{"compound": "RuCo3Si8", "space_group": "R-3m", "system": "at 6 GPa", "method": "SevenNet-0 (machine-learned potential)", "V/N [Å3/atom]": 13.0}
{"compound": "vanadium dioxide", "space_group": "Pnma, #62", "method": "HSE06", "maximum spin magnetic moment on a single atom [μB]": 1.065}
{"compound": "HgMgSeTe", "space_group": "R3m", "method": "PBE+D3", "ΔHf [eV/atom]": -0.49}
{"compound": "MgCoNi2C", "space_group": "P4/mmm", "method": "SevenNet-0 (machine-learned potential)", "ΔHf [eV/atom]": -0.13}
{"compound": "LaIn2N3", "space_group": "P-3m1", "system": "P-3m1 order with 17% unlike pairs", "method": "HSE06@PBE", "calculated band gap Eg [eV]": 0.94}
{"compound": "cadmium tin sulfide CdSn4S5", "space_group": "I4/mmm, #139", "method": "PBE", "ΔHf [eV/atom]": -0.44}
{"compound": "GeSi2", "space_group": "P3m1, #156", "system": "(11-20)-plane biaxial strain: -1.6%", "method": "GFN1-xTB (tight binding)", "V/N [Å3/atom]": 22.3}
{"compound": "Cd2Hg3Se3Te2", "space_group": "R3m, #160", "method": "PBE+D3", "remark": "doubtful: it includes the strain energy of another functional's geometry", "ΔHf [eV/atom]": -0.27}
{"compound": "intermetallic Ag2CuSn", "space_group": "Pmm2, #25", "system": "under 20 GPa", "method": "PBE", "lattice parameter a [angstrom]": 4.487, "lattice constant b [angstrom]": 5.682, "c [angstrom]": 4.824, "density ρ [g/cm^3]": 10.75, "mean nearest-neighbour (NN) spacing [angstrom]": 2.746, "shortest Ag–neighbor distance in the first coordination shell [angstrom]": 2.728}
{"compound": "MoSeTe", "system": "two-dimensional structure", "method": "LAK", "CBM depth below vacuum [eV]": 3.90}
{"compound": "HfGeSi2O8", "space_group": "Pm", "method": "PBEsol", "me* [mₑ]": 0.51}
{"compound": "intermetallic GdRu2", "space_group": "Fd-3m, #227", "system": "(001)-plane biaxial strain: +2.4%", "method": "LAK", "remark": "doubtful", "net magnetic moment μ [μB/atom]": 1.82, "measured": "unstrained GdRu2 (C14, P63/mmc): saturation moment per atom 2.12 μB"}